Computed values

With r2SCAN+rVV10, we obtain for a Hf atom (bonded to 4 Cl, and to 2 O of the surface) of intact adsorbed HfCl4 on SiO2(0001) (α-quartz, 9.7 geminal silanols/nm²) (adsorbate coverage of 0.70 per nm²) a shortest bond length Hf-Cl of 2.32 Å, a longest bond length Hf-Cl of 2.44 Å, a shortest bond length Hf-O (to the surface) of 2.29 Å, a longest bond length Hf-O (to the surface) of 2.38 Å and a height above the adsorbate-free surface's top heavy atom of 1.8 Å.
Calculations on a shorted capacitor of polar (Pca21) Hf0.5Zr0.5O2 (001) between N-ended MoN(0001) electrodes (8 cation planes thick, ordered alloy, NiAs-type MoN strained to fit the film, abrupt single-domain model, polarization counted from cubic fluorite) with r2SCAN+rVV10 (remark: not checked against measurements) yield a lower principal strain of the electrode to fit the film (positive if tensile) of -8.1 % and a higher principal strain of the electrode to fit the film (positive if tensile) of 1.9 %.
Calculations on the first transition state in the aqueous cleavage of the Si-N bond of Si(NH2)3-NHSi(NH2)3 (a cluster model of silicon nitride) by HF with H3O⁺ (3 further explicit waters, etchant at 1 mol/L, its parts already together, associative path; at this point: Si-F forms) with B3LYP-D4/C-PCM yield a Si-N distance (bond to the leaving group) of 1.716 Å, a magnitude of the imaginary frequency of 148 cm-1, a Si-F distance (forming bond) of 2.338 Å and an angle between the forming bond and the bond to the leaving group of 80 degrees.
Calculations on Rh on Si's site in 4H-SiC [P63mc] (in its lowest form at each charge) with DD-r2SCAN (remark: not checked against measurements) yield a lowest principal value of the elastic dipole (positive if it expands the crystal) (charge 0) of 4.9 eV, a middle principal value of the elastic dipole (positive if it expands the crystal) (charge 0) of 4.9 eV and a highest principal value of the elastic dipole (positive if it expands the crystal) (charge 0) of 13.2 eV.
Calculations on self-trapped holes (a peroxide at charge +2) in amorphous In-Zn oxide (In:Zn = 1:3) (on atoms within a few Å of an O site at the top of the valence band, originally bonded to Zn at 1.91 Å, Zn at 1.93 Å, Zn at 1.97 Å, Zn at 2.18 Å, Fermi level at the conduction band minimum, against the perfect film) with HISS (remark: a learned potential made the glass; not checked against measurements, and a related check on crystals missed; a single hole may be bound too weakly; one site in one model) yield a formation energy (charge +1) of 2.00 eV.
Calculations on perovskite SrTiO3 with 4 Ca for Sr in 8 formula units (one quasi-random cell, (110) film at -2% biaxial strain, space group Pm, pseudocubic axes a ≤ b) with DFT-PBEsol (remark: the same calculation in PBEsol on the r2SCAN+rVV10 structure missed its lab check; for one orientation of the dopants) yield an optical permittivity along a of 6.05, an optical permittivity along b of 5.63 and an optical permittivity along c of 6.09.
With r2SCAN-D4//ωB97X-D3(BJ), we obtain for the gas-phase dissociative ionization e⁻ + GeH3Me → GeH2Me + H⁺ + 2 e⁻ (remark: not checked against measurements) a thermochemical threshold energy at 0 K of 17.09 eV.
With rev-vdW-DF2//r2SCAN+rVV10, we obtain for the etch step (*Si)SiF3 + F(g) → *Si• + SiF4(g) (F• breaking the last Si-Si back bond; once the site has reacted with 2 F2) on Si(100)-(2×1), with one F on each dimer atom (1.18 nm² cell) (remark: r2SCAN+rVV10 missed its lab check on barriers; its electronic state is in doubt; no saddle was found; semilocal DFT tends to lower or remove radicals' barriers) an overall barrier (largest rise from any state to a later one, desorption included) of 0.34 eV.
Calculations on gaseous SeEtF (name: ethylfluoroselenium) with binary-encounter-Bethe (BEB) theory on Hartree-Fock orbitals with an ωB97M-V threshold (remark: not checked against measurements) yield a total electron-impact ionization cross section at 10 eV of 0.228 Å², a total electron-impact ionization cross section at 12 eV of 0.652 Å², a total electron-impact ionization cross section at 15 eV of 1.50 Å², a total electron-impact ionization cross section at 20 eV of 3.46 Å², a total electron-impact ionization cross section at 30 eV of 6.57 Å² and a total electron-impact ionization cross section at 50 eV of 9.29 Å².
Calculations on the reaction O-H* + HfCl4 → O-HfCl3* + HCl (first ligand exchange) on hydroxylated anatase TiO2(001), OH_t density = 4.7 nm⁻² (t = terminal) (slab model with a 1.28 nm² lateral cell) with HSE06-D3(BJ)//r2SCAN+rVV10 (remark: not checked against measurements) yield an adsorption energy before reaction (negative if bound) of -1.55 eV, a reaction energy (from the separated reactants to the separated products) of -0.91 eV, a reaction energy (from the separated reactants to the adsorbed products, before desorption) of -1.28 eV and a desorption energy of the gaseous product of 0.37 eV.
Calculations on Pca2₁ Hf0.5Zr0.5O2 with 6.25% Ce on the cation sites (single-domain (111) epitaxial film at +1% in-plane biaxial strain, single Hf15Zr15Ce2O64 SQS, 1 ∥ long axis, 3 ∥ polarization defined relative to the fluorite phase) with DFT-PBEsol (remark: not checked against measurements) yield an elastic constant C44 of 80 GPa, an elastic constant C55 of 75 GPa and an elastic constant C66 of 112 GPa.
With PBEsol ΔSCF on r2SCAN+rVV10 geometries, we obtain for a Zn atom (in C2H5Zn; bonded to C, and to 2 O of the surface) of the adsorbed product of the step O-H* + ZnEt2 → O-ZnEt* + C2H6 on hydroxylated monoclinic HfO2(-111) surface (2.3 terminal OH/nm², 2.3 bridging OH/nm²) (adsorbate coverage of 0.76 per nm²) (remark: its lab check passed, but had no case like this; its calibration, in a metal, may not carry over; the product may have lower forms) a core-level Zn 2p3/2 binding energy (from the vacuum level of the adsorbate-free surface, calibrated to one measured line) of 1026.75 eV.
With harmonic transition-state theory on RPBE//rev-vdW-DF2, we obtain for the cleavage of cyclo[CH(SiCl2)CHCHCHCH]* to give C5H5* and SiCl2* over Si-terminated IrSi(011) (unit cell with b < a < c) a log10 of the forward rate constant in s⁻¹ (200 °C) of 2.5, a log10 of the forward rate constant in s⁻¹ (300 °C) of 4.5, a log10 of the forward rate constant in s⁻¹ (400 °C) of 5.9 and a log10 of the backward rate constant in s⁻¹ (300 °C, per site at unit coverages) of 2.5.
Calculations on an O atom (bonded to 2 In and 1 Ga; 3.97 Å from the defect) at an O vacancy (charge 0; the missing O was bonded to 3 In and 1 Ga; nearest metals In at 1.9 Å, In at 2.0 Å, In at 2.5 Å, Ga at 2.5 Å and Ga at 2.9 Å) in am-InGaZnO4 with DFT (r2SCAN) (remark: such values missed their lab check; a learned potential made the glass) yield a quadrupole coupling C_Q of ¹⁷O of 5.12 MHz and a field-gradient asymmetry η of 0.60.
Calculations on a polar o-phase (Pca21) ZrO2 (010) film with 6 layers of metal ions and vacuum on both sides (P ∥ c, 1 × (O → 2 Cl) per face, 27 Å² cell) with r2SCAN+rVV10 (remark: not checked against measurements) yield a mean bond length in cation layer 1 (counted from the surface, mean of both faces) of 2.220 Å, a mean bond length in cation layer 2 (counted from the surface, mean of both faces) of 2.150 Å and a mean bond length in cation layer 3 (counted from the surface, mean of both faces) of 2.150 Å.
With RPBE on r2SCAN geometries, we obtain for the halfway point of the 1/2[1-11](110) slip path in a random bcc W0.667Ti0.333 alloy (no segregation) (remark: not checked against measurements) a generalized stacking fault energy of 1130 mJ/m².